Computed values

r²SCAN run on La4Bi2O in I4/mmm finished: net magnetization = 0.00 μ_B/atom
r²SCAN+U run on SrCuO2 in Cmcm finished: net magnetization = 0.00 μ_B/atom
r²SCAN+rVV10 run on CeRhIn4Sb in P4/mmm, tetragonal finished: net magnetization = 0.00 μ_B/atom
r²SCAN run on Sr3Ir2O9 in R-3c, rhombohedral finished: net magnetization = 0.00 μ_B/atom
r²SCAN+D4 run on PrIrI in P-3m1 (remark: 4f moments left out) finished: net magnetization = 0.00 μ_B/atom
r²SCAN+rVV10 run on cryolite-type Na3InF6 finished: net magnetization = 0.00 μ_B/atom
r²SCAN+U run on Bi7Cu16O28(PO4) in C2 finished: net magnetization = 0.00 μ_B/atom
r²SCAN run on ScTiSb in P4/nmm, tetragonal finished: net magnetization = 0.00 μ_B/atom
r²SCAN+rVV10 run on Y2O2Se in P-3m1, trigonal finished: net magnetization = 0.00 μ_B/atom
r²SCAN run on Al2Ge2O7 in C2/c, monoclinic finished: net magnetization = 0.00 μ_B/atom
HSE06 run on La3Bi5O12 in I-43m finished: net magnetization = 0.00 μ_B/atom
r²SCAN run on pyrite-type GeN2 finished: net magnetization = 0.00 μ_B/atom
r²SCAN+rVV10 run on FeGe8As7Te20 in Cm, monoclinic finished: net magnetization = 0.03 μ_B/atom
r²SCAN+rVV10 run on ordered Hg0.5Cd0.5SnSb2 in I-4, tetragonal finished: net magnetization = 0.00 μ_B/atom
r²SCAN+rVV10 run on CoSbTe in P2/m, monoclinic finished: net magnetization = 0.07 μ_B/atom
r²SCAN run on Be15TlGe16P32 in P-4 finished: net magnetization = 0.00 μ_B/atom